Formula; Space group; Case; Method; Remark; Result; experimental value
MoRh₆Ga; P4/mmm, No. 123; -; r2SCAN+D3(BJ); -; near-Fermi-level density of states (DOS, window half-width ≈ 0.4 eV) 0.663 states/eV per atom; -
ordered Ba₀.₅Sr₀.₅Mg₂; F4̄3m, No. 216; neutral Ba-site vacancy (VBa), pure-element reservoirs, 24-atom supercell; vdW-DF-cx; doubtful: it includes the strain energy of another functional's geometry; ΔE_f 2.36 eV; -
TaPt2Se5Te; Cm; -; HSE06+D3(BJ); doubtful: it includes the strain energy of another functional's geometry; enthalpy of formation -0.48 eV per atom; -
PtS₂ (platinum disulfide); R3̄m, No. 166; two-dimensional structure, 2-layer; SCAN; -; VBM depth below vacuum 6.25 eV; -
Hf₃Al₂; P4₂/mnm, No. 136; (1 0 0) surface plane, t_film = 15.0 Å; HISS; -; computed electronic band gap 0.00 eV; -
L10 TaIr; -; (1 1 0) surface plane, t_film = 6.0 Å; HSE06; -; computed electronic band gap 0.00 eV; -
Hf₂Ta₂C₃N; Pmmm, No. 47; neutral Hf-site vacancy (VHf) (next to 4 C and 2 N), supercell of 32 atoms; r²SCAN; -; near-Fermi-level density of states (DOS, window half-width ≈ 0.4 eV) 0.184 states/eV per atom; -
VTe₂ (vanadium ditelluride); P6̄m2, No. 187; neutral vanadium-site vacancy (v_V) (site 3 of 3), 36-site supercell, μ_Te at the Te-rich limit; MACE-MPA-0 (machine-learned potential); doubtful: it includes the strain energy of another functional's geometry; ΔE_f 0.81 eV; -
Ca₅Sb₃; P6₃/mcm, No. 193; -; LDA; -; near-Fermi-level density of states (DOS, window half-width ≈ 0.4 eV) 0.339 states/eV per atom; -
In₂S₃ (indium sulfide); Pbam, No. 55; two-dimensional structure, 2-layer; HSE06+D3(BJ); -; computed electronic band gap 2.51 eV; bulk In2S3 (β, I41/amd): band gap = 2.1 eV (indirect)
TaRu5Si4; P4/mmm; (110) surface, 4.1 Å film; r²SCAN; -; E_surf 2.15 J/m²; -
Sc3CoRh2Pt6; C2/m; -; HSE06; -; "near-Fermi-level density of states (DOS, window half-width ≈ 0.4 eV) 0.422 states/eV per atom; spin polarisation of the electronic states near the Fermi level 4.62 %; largest local spin magnetic moment μ_spin 2.502 μ_B"; -
In₂AlAs₃; P3̄m1, No. 164; (101̄0) surface plane, t_film = 16.9 Å; PBEsol; -; work function 4.44 eV; -
Ru₅NiAl₆; P4/mmm, No. 123; Mn on the Ru site (MnRu) (site 3 of 3), 1 in every 20 substituted; r2SCAN+rVV10; -; "near-Fermi-level density of states (DOS, window half-width ≈ 0.4 eV) 0.556 states/eV per atom; spin polarisation of the electronic states near the Fermi level -2.19 %; total spin moment per cell 3.474 μ_B; largest local spin magnetic moment μ_spin 3.349 μ_B"; -
RaWF₆; R3̄m, No. 166; (112̄0) surface plane, t_film = 11.4 Å; HSE06; -; VBM depth below vacuum 4.68 eV; -
Hf₃Si₂; P4/mbm, No. 127; (1 0 0) surface plane, t_film = 17.4 Å; PBEsol; -; E_surf 2.58 J/m²; -